## wurtzite ZnO (P63mc), C on O's site, net spin 0 μB at charge +6 and 1 μB at charge +5, in a metastable form at charge +6
HISS results
remark: one charge is never the lowest (negative U); an unsure charge correction; one vibration describes it poorly; from an extrapolated curve; such values missed their lab check
mean number of phonons emitted (Huang–Rhys factor) on relaxing in charge state +5 from the charge +6 geometry: 70

## [Mo(C2O4)(H2O)4]+ (solvent: water), octahedral, quartet, ligand bound by 2 carboxyl O; ligand, in any protonation state: oxalate
ωB97M-V/SMD//B3LYP-D4 with 12 explicit outer waters results
sum of IAO charges on the outer-shell water molecules: 0.46 e

## chlorinated rutile TiO2(110), with 2.6 terminal Cl and 2.6 bridging Cl per nm², recoil ejection of Cl from the surface, kick along the outward normal to the Cl atom, which has 1 Cl-Ti bond to the surface and is outermost, 1.15 nm² cell at 0 K
RPBE on r²SCAN geometries results
remark: not checked against measurements
energy to remove a neutral Cl atom to infinity without relaxation: 3.75 eV

## NH2/H-terminated Si(100)-(2×1) (one of each per dimer, all NH2 on the same side of the dimer row), band of the wag of NH2 bonded to Si (2 modes per cell) at the reacting site after the step N-H* + HfCl4 → N-HfCl3* + HCl, slab model with a cell area of 1.2 nm²
DFT-PBEsol results
remark: not checked against measurements; the product may have lower forms; rough, from few k-points
IR intensity per cell summed over both in-plane directions: 180 km/mol